First-principles data

tetragonal Hf₃O₈Ti (I-42m) | r2SCAN | electronic dielectric constant 5.00 | lowest optical phonon frequency at Γ 64 1/cm | highest zone-centre vibrational frequency including the LO shift 792 1/cm | mean polar phonon frequency 102 1/cm
BaSrZr2SeS5 (Pmc21) | r2SCANh | electronic dielectric constant 7.64 | lowest optical phonon frequency at Γ 45 1/cm | highest zone-centre vibrational frequency including the LO shift 405 1/cm
rhombohedral Al₄F₂₄LiNa₁₁ (R-3) | r2SCAN | electronic dielectric constant 1.85 | lowest optical phonon frequency at Γ -59 1/cm | highest zone-centre vibrational frequency including the LO shift 691 1/cm
orthorhombic Au₃Ga₄RbS₈ (Pbam) | r2SCANh | electronic dielectric constant 4.90 | lowest optical phonon frequency at Γ -28 1/cm | highest zone-centre vibrational frequency including the LO shift 414 1/cm
monoclinic Al₅Ga₆MgNb₃O₂₄ (Cm) | r2SCAN | electronic dielectric constant 4.15 | wavenumber of the softest optical phonon 55 1/cm | highest zone-centre vibrational frequency including the LO shift 862 1/cm | largest principal value of Z*(Nb) 12.41 e | greatest of the three principal refractive indices 2.29
rhombohedral Ca₂Ge₂Li₂Se₂SrTe₄ (R-3m) | r2SCAN | electronic dielectric constant 9.11
orthorhombic BeMgO₄Si (Pnma) | r2SCAN | electronic dielectric constant 2.80 | lowest optical phonon frequency at Γ 37 1/cm | highest zone-centre vibrational frequency including the LO shift 1149 1/cm
hexagonal LaMg₃Sb₃ (P6₃/mmc) | HSEsol | electronic dielectric constant 10.42 | lowest optical phonon frequency at Γ -74 1/cm | highest zone-centre vibrational frequency including the LO shift 320 1/cm
cubic BaMn₄O₁₂Sr₃ (Im-3m) | PBEsol+U, on the structure from r2SCAN+U | electronic dielectric constant 12.13
orthorhombic CaMgO₄Zn₂ (Cmc2₁) | r2SCAN | electronic dielectric constant 3.52 | lowest optical phonon frequency at Γ 89 1/cm | highest zone-centre vibrational frequency including the LO shift 638 1/cm | mean polar phonon frequency 364 1/cm
monoclinic Au₈S₁₆Sc₇Y (Pm) | r2SCANh | electronic dielectric constant 7.62 | lowest optical phonon frequency at Γ 39 1/cm | highest zone-centre vibrational frequency including the LO shift 403 1/cm
GeBrF (Pna21) | r2SCAN | electronic dielectric constant 3.58 | lowest optical phonon frequency at Γ 18 1/cm | highest zone-centre vibrational frequency including the LO shift 479 1/cm | mean polar phonon frequency 47 1/cm
monoclinic AlIn₂N₃ (Cc) | r2SCANh | electronic dielectric constant 5.87 | lowest optical phonon frequency at Γ 97 1/cm | highest zone-centre vibrational frequency including the LO shift 754 1/cm
Mg2Si2As3P (C2) | r2SCAN | electronic dielectric constant 8.46 | lowest optical phonon frequency at Γ 93 1/cm | highest zone-centre vibrational frequency including the LO shift 475 1/cm | mean polar phonon frequency 327 1/cm
Lu2W3O12 (Ia-3d) | r2SCANh | electronic dielectric constant 2.80 | lowest optical phonon frequency at Γ 22 1/cm | highest zone-centre vibrational frequency including the LO shift 1015 1/cm
BaSr2V2O8 (R-3m) | HSE06 | electronic dielectric constant 3.48 | lowest optical phonon frequency at Γ -102 1/cm | highest zone-centre vibrational frequency including the LO shift 954 1/cm